tetragonal ThNi2Ge2 (space group I4/mmm, no. 139), under biaxial strain of +0.75% in the (001) plane
functional: SevenNet-l3i5 (machine-learned potential)
volume: 17.1 Å³/atom

PtPdTe4 (space group P21/c)
functional: LAK
remark: doubtful: it includes the strain energy of another functional's geometry
formation energy: -0.20 eV/atom

V2NbMoO8 (space group Cmmm)
functional: PET-OMat-S (machine-learned potential)
remark: doubtful: it relaxed to a cell whose proportions differ from the given one's by over 8%; without LO-TO splitting
highest zone-center phonon: 719 cm-1

rhombohedral Fe2S3 (space group R-3c, no. 167)
functional: LDA
remark: doubtful
density of states within about 0.2 eV of the Fermi level: 0.443 states/eV per atom

orthorhombic Fe2CSe (space group Pmc2_1, no. 26), lattice parameters set to Fe2CTe values
functional: GGA-PBEsol
magnetic moment: 0.46 μB/atom

trigonal Ag9InGeBi (space group P3m1, no. 156)
functional: PET-OMAD-S (machine-learned potential)
remark: without LO-TO splitting
highest zone-center phonon: 148 cm-1

hexagonal close-packed Zn
functional: vdW-DF2
resistivity times mean free path, ρλ (in the basal plane): 9.012 10⁻¹⁶ Ω m²
resistivity times mean free path, ρλ (along c): 8.127 10⁻¹⁶ Ω m²

trigonal InAl3N4 (space group P3m1, no. 156)
functional: PET-OMat-S (machine-learned potential)
remark: without LO-TO splitting
highest zone-center phonon: 800 cm-1

orthorhombic BaPbAsI (space group Pmm2, no. 25)
functional: AM05
remark: doubtful: it relaxed to a cell whose proportions differ from the given one's by over 8%; without LO-TO splitting
highest zone-center phonon: 170 cm-1

cubic BaTiO3 (space group Pm-3m, no. 221), under biaxial strain of -3% in the (110) plane
functional: CHGNet 0.3.0 (machine-learned potential)
energy relative to the unstrained cell: 24.20 meV/atom
mean in-plane stress, positive in tension: -10.29 GPa

orthorhombic VTa3P4 (space group Pmm2, no. 25), lattice parameters set to VMo3P4 values
functional: GGA-PBE
mean distance to the nearest neighbour: 2.412 Å
mean distance from the Ta site to its 6 nearest neighbours: 2.468 Å

orthorhombic CoSnH3 (space group Cmcm, no. 63)
functional: PBE+D3(BJ)
volume: 10.0 Å³/atom

monoclinic HfTaVSi6 (space group P2, no. 3)
functional: MACE-MPA-0 (machine-learned potential)
bulk modulus: 189 GPa

TaWN2 (space group P3m1), +1.6% biaxial strain in the (0001) plane, other dimensions held
functional: GGA-PBE
density of states within about 0.2 eV of the Fermi level: 0.635 states/eV per atom
energy relative to the unstrained cell: 9.292 meV/atom
mean in-plane stress, positive in tension: 7.355 GPa

Pb2SSe (space group R-3m), +1% biaxial strain in the (0001) plane
functional: PET-MAD-S 1.6 (machine-learned potential)
lowest optical phonon at the zone centre (negative if imaginary): 45.03 cm⁻¹

rhombohedral Zr4C3N (space group R-3m, no. 166)
functional: PET-OMat-S (machine-learned potential)
formation energy: -1.18 eV/atom

La2Ru3Pt3B4 (space group P6/mmm), -3% biaxial strain in the (10-10) plane
functional: PET-OMat-S (machine-learned potential)
volume: 13.7 Å³/atom

monoclinic GeSi2 (space group Cm, no. 8), -0.75% uniaxial strain parallel to [001]
functional: GGA-PBE
longest distance from Si to its first shell of neighbours: 2.433 Å
mean transverse strain: 0.187 %

trigonal GaAlNP (space group P3m1, no. 156), +1% uniaxial strain parallel to [0001]
functional: PET-OMat-S (machine-learned potential)
remark: without LO-TO splitting
highest zone-center phonon: 515 cm-1

tetragonal Na4Mg2CS2 (space group P4/mmm, no. 123)
functional: GGA-PBE
density of states within about 0.2 eV of the Fermi level: 0.396 states/eV per atom
elastic constant C11: 71.99 GPa
elastic constant C12: 27.37 GPa
elastic constant C13: 12.78 GPa
elastic constant C33: 39.54 GPa
elastic constant C44: 15.38 GPa

trigonal Ga2AlP2As (space group P3m1, no. 156)
functional: GFN1-xTB (tight binding)
remark: without LO-TO splitting
highest zone-center phonon: 366 cm-1

tetragonal FePt3 (space group P4/mmm, no. 123), +0.8% uniaxial strain parallel to [001]
functional: SevenNet-0 (machine-learned potential)
energy relative to the unstrained cell: 0.290 meV/atom
uniaxial stress, positive in tension: 0.819 GPa

orthorhombic Si3C2 (space group Imm2, no. 44), pressurized to 20 GPa
functional: PET-MAD-S 1.6 (machine-learned potential)
volume: 10.6 Å³/atom

Ta2NbVO10 (space group Pm), -2.4% biaxial strain in the (001) plane
functional: GGA-PBE
hole mass (harmonic mean over directions): 2.793 m_e
energy relative to the unstrained cell: 13.19 meV/atom
mean in-plane stress, positive in tension: -6.635 GPa

hexagonal TaPI (space group P-6m2, no. 187), shear strain of +3% between the [11-20] and [1-100] directions
functional: r2SCAN+D3(BJ)
mean distance to the nearest neighbour: 2.612 Å
shortest distance from Ta to its first shell of neighbours: 2.417 Å
longest distance from Ta to its first shell of neighbours: 2.828 Å

CsAu3Se2 (space group P-3m1)
functional: r²SCAN
calculated band gap: 2.25 eV

rhombohedral TiNbN2 (space group R-3m, no. 166)
functional: GGA-PBE
lattice constant a: 3.051 Å
lattice constant c: 15.18 Å
density: 6.875 g/cm³
mean distance to the nearest neighbour: 2.147 Å

orthorhombic MoW2 (space group Fmmm, no. 69)
functional: LAK
remark: doubtful
mean Fermi velocity: 8.092 10⁵ m/s

PdNiGeSi (space group Pm)
functional: SevenNet-0 (machine-learned potential)
bulk modulus: 140 GPa

HfZr2S6 (space group P-3m1), +2.25% shear strain between [1-100] and [11-20]
functional: optB88-vdW
calculated smallest direct gap: 1.438 eV

hexagonal ZrW2MoSe8 (space group P-6m2, no. 187)
functional: GGA-PBE
remark: doubtful: it includes the strain energy of another functional's geometry
formation energy: -0.67 eV/atom

triclinic SnC8Si (space group P1, no. 1), ordering with P1 symmetry, 80% of pairs unlike
functional: r²SCAN
hole mass (harmonic mean over directions): 0.642 m_e